At the HSE06 on r2SCAN geometries level, a Ga atom (bonded to 4 O at 1.80 to 1.89 Å) (the lower in coupling of 2 such) in gallium zinc oxide (amorphous, 2 Ga per 1 Zn) (defect-free quenched configuration #2) (remark: such values missed their lab check; a learned potential made the glass) shows a ⁷¹Ga C_Q of -24.3 MHz.
At the RPBE at r2SCAN's lattice level, nitrogen on the silicon site in β-silicon nitride (P63/m) (charge +1, Cs symmetry, local vibrational mode: the only one, mostly of atoms other than the defect's N, in a phonon gap) (remark: its lab check passed, but had no case like this) shows a harmonic frequency ω of 811 cm^-1.
According to LAK with a full core hole on r2SCAN geometries, an O atom (neighbours Ga at 1.95 Å (which has 4 O), Ga at 1.99 Å (5 O), Zn at 2.01 Å (4 O), In at 2.23 Å (5 O)) in melt-quenched amorphous InGaZnO4 (quench rate 270 K/ps) (pristine, quenched model 4, 1 eV broadening, energies calibrated against the measured ZnO peak) (remark: not checked against measurements; a learned potential made the glass) has a σ_peak (O K-edge absorption, 1st of 3 peaks) of 0.99 Mb, an O K-edge absorption cross section at the 2nd of 3 peaks of 0.83 Mb and a maximum cross-section of the 3rd of 3 peaks in the O K-edge absorption spectrum of 0.37 Mb.
According to HISS, a Ga dangling bond (backed by three As) with added H near the interface of HfO2 on GaAs(110) (0.9 Å into the GaAs from interface 2, the lower (110) face of GaAs against HfO2) (remark: one site in one model; a lower structure may be missing; not checked against measurements) has a passivation reaction energy relative to H2 molecules, with the Fermi level at GaAs midgap (negative if exothermic) of -0.38 eV.
At the HSE06 ΔSCF on r2SCAN geometries level, an O atom (of a hydroxyl; neighbours Zn at 1.95 Å (which has 4 O), Zn at 1.99 Å (4 O), Zn at 2.04 Å (4 O); H at 1.030 Å; 1.03 Å from the defect) at interstitial H (charge +1; as a hydroxyl; nearest metals Zn at 2.4 Å, Zn at 2.6 Å, Zn at 2.6 Å, Zn at 2.6 Å and Zn at 2.7 Å) in amorphous In-Zn oxide (In:Zn = 1:2) (remark: a learned potential made the glass; the structure isn't a minimum in HSE06; without the cell's charged background, about 0.2 eV higher per unit of positive charge) shows a ΔBE(O 1s) relative to the O mean in the defect-free film of 1.35 eV.
According to ωB97M-V//ωB97X-D3(BJ), the gas-phase EI fragmentation pathway GeCl(OH)3 + e⁻ → Ge(OH)3 + Cl⁺ + 2e⁻ (remark: not checked against measurements) has a thermodynamic threshold energy at 0 K of 17.08 eV.
According to r2SCAN ΔSCF on r2SCAN+rVV10 geometries, a surface Ru atom (bonded to 6 Al and 4 Ru, and to C of the adsorbate; level with the adsorbate-free surface's top heavy atom) beside intact adsorbed COS on bare RuAl(110) (coverage 1.00 per nm²) (remark: its lab check passed, but had no case like this; at best metastable, as a reacted form is lower) has a Ru 3d5/2 relative binding energy (substrate line set to zero) of 0.24 eV, a Ru 3d5/2 CLS in the initial-state approximation, relative to the substrate peak of 0.21 eV and a Ru 3d5/2 XPS shift due to final-state effects, measured from the substrate's own peak of 0.03 eV.
At the ωB97M-V without VV10//ωB97X-D3(BJ) level, gaseous Ir(C2H4) (name: (ethylene)iridium) (remark: not checked against measurements) shows a static isotropic electronic polarizability α_iso of 10.1 Å3.
According to harmonic transition-state theory on RPBE//rev-vdW-DF2, the reaction Ru(chd)(CO)2* → Ru(CO)2* + chd* on Ru(0001) (chd: 1,3-cyclohexadiene) (remark: DFT didn't follow the whole path; the saddle is mainly another motion than the bond's breaking) has a log10 of the forward rate coefficient in s⁻¹ at 200 °C of -0.6, a log10 of the forward rate coefficient in s⁻¹ at 300 °C of 1.9, a log10 of the forward rate coefficient in s⁻¹ at 400 °C of 3.7 and a base-10 logarithm of the per-site reverse rate constant in s⁻¹ at 300 °C and unit coverages of 5.0.
According to scalar-relativistic Hartree-Fock, the magnesium–xenon neutral-atom pair in isolation (lowest-energy state found, with respect to the isolated atoms) (remark: not checked against measurements) has a two-body interaction energy at 0.5 Å separation of 1244.3 eV, a two-body interaction energy at 0.6 Å separation of 743.5 eV, a two-body interaction energy at 0.7 Å separation of 464.0 eV, a two-body interaction energy at 0.8 Å separation of 289.7 eV, a two-body interaction energy at 0.9 Å separation of 185.7 eV and a two-body interaction energy at 1 Å separation of 124.1 eV.
At the r2SCAN+rVV10 level, Ti-doped t-HfO2 (P42/nmc, 12.5% Ti on cation sites) (lattice-matched to the polar phase's (111) plane under -2% biaxial strain, own minimum-energy orientation, cation disorder from a single Hf28Ti4O64 SQS) (remark: the tetragonal cell is distorted, and is tetragonal only on average; the atoms moved further after the cell was relaxed, which leaves some stress) shows an effective coordination number around Ti of 4.8, an average length of bonds to Ti of 1.913 angstrom, an effective coordination number around Hf of 6.5, an average length of bonds to Hf of 2.119 angstrom, an effective coordination number around O of 3.1 and an average length of bonds to O of 2.091 angstrom.
According to harmonic transition-state theory on r2SCAN+rVV10//rev-vdW-DF2, the reaction WO2Cl* → WO2* + Cl* on W(110) (remark: the same calculation in rev-vdW-DF2 missed its lab check on barriers) has a log10 of the forward rate coefficient in s⁻¹ at 200 °C of 7.6, a log10 of the forward rate coefficient in s⁻¹ at 300 °C of 8.4, a log10 of the forward rate coefficient in s⁻¹ at 400 °C of 9.0 and a base-10 logarithm of the per-site reverse rate constant in s⁻¹ at 300 °C and unit coverages of 4.3.
At the ωB97X-D3(BJ) level, the gas-phase ligand exchange Rh(hfac)(CO)2 + AlH3 → RhH(CO)2 + AlH2(hfac) (hfac: hexafluoroacetylacetonate) shows a Rh-H bond length in the first product (bond formed by the reaction) of 1.52 angstrom, a Rh–H Mayer bond order in the first product (new bond) of 0.92, a Hirshfeld partial charge on the Rh atom of the first product of 0.08 e, a r(Al–O) for the bond formed in the second product of 1.87 angstrom, a Mayer bond order of the new Al-O bond in the second product of 1.28 and a q_Hirshfeld(Al) in product 2 of 0.45 e.
According to HSE06 on r2SCAN geometries, hexagonal ZnO (P63mc) with Mo substituting for 2.78% of the Zn atoms (1.2×10²¹ cm⁻³) (non-SOC calculation, ordered array of charge-neutral dopants, undoped r2SCAN cell parameters, dopant point group 3m) (remark: not checked against measurements) has a theoretical mean energy of the majority-spin Mo d level in the gap (above the valence band edge) of 0.97 eV, a theoretical bottom of the majority-spin Mo d level in the gap (above the valence band edge) of 0.95 eV, a theoretical top of the majority-spin Mo d level in the gap (above the valence band edge) of 0.990 eV, a filling of the majority-spin Mo d level in the gap of 100 % and a share on Mo of the majority-spin Mo d level in the gap of 68 %.
According to transition-state theory on optB88-vdW//r2SCAN+rVV10, the reaction O-H* + HfCl4 → O-HfCl3* + HCl at a full inhibitor layer of ethanol (bound by EtOH + OH* → C2H5O* + H2O; 4.7 per nm²), less one molecule per cell, on amorphous Ta2O5 with 4.7 OH per nm² (1.27 nm² cell, gas at 10 Pa) (remark: not checked against measurements; one patch of a glass that a learned potential made; the slab has a lower form; with estimated vibrations) has a log₁₀ of the net reaction rate per surface site (s⁻¹) at 150 °C, side reactions ignored of 4.2, a log₁₀ of the net reaction rate per surface site (s⁻¹) at 250 °C, side reactions ignored of 4.1 and a log₁₀ of the net reaction rate per surface site (s⁻¹) at 350 °C, side reactions ignored of 4.1.
According to hybrid DFT (HSE06), MoPt2 (Immm) (r2SCAN-optimized geometry with lattice parameters a < b < c) (remark: the lattice has imaginary phonons at 295 K in one or more functionals) has an average Fermi velocity of 7.35 ×10⁵ m/s.